Relaxed structures from a DFT study of the gas-phase protolysis MoOCl3 + (CH3)2NNH2 → MoO(CH3N(CH3)NH)Cl2 + HCl

They can include metastable forms and fragments. Learned potentials proposed many of the starting structures.

A free molecule (2 C, 2 Cl, 7 H, 1 Mo, 2 N and 1 O atoms, doublet), relaxed in ωB97X-D3(BJ):
15
pbc="F F F"
Mo 1.017 0.812 -1.238
C -0.18 0.088 1.517
H 0.536 -0.61 1.97
H 0.193 1.11 1.666
H -1.172 -0.025 1.983
N -0.275 -0.193 0.078
C -0.701 -1.566 -0.229
H -1.685 -1.761 0.225
H 0.046 -2.267 0.168
H -0.773 -1.675 -1.317
N -0.912 0.781 -0.725
H -1.267 1.549 -0.16
Cl 1.068 3.099 -1.457
Cl 2.824 0.603 0.196
O 1.28 0.055 -2.678

The reactants' complex (2 C, 3 Cl, 8 H, 1 Mo, 2 N and 1 O atoms, doublet), relaxed in ωB97X-D3(BJ):
17
pbc="F F F"
Mo -0.207 0.89 1.691
Cl -0.577 1.271 3.921
Cl 1.579 -0.455 2.231
Cl -2.442 0.341 1.451
O 0.218 2.37 1.149
C -0.242 -1.497 -0.407
H -1.253 -1.697 -0.031
H 0.495 -1.989 0.239
H -0.146 -1.878 -1.438
N -0.005 -0.035 -0.399
C 1.339 0.263 -0.943
H 1.399 -0.1 -1.983
H 1.489 1.349 -0.927
H 2.098 -0.236 -0.332
N -0.935 0.654 -1.25
H -1.853 0.574 -0.822
H -0.957 0.172 -2.148
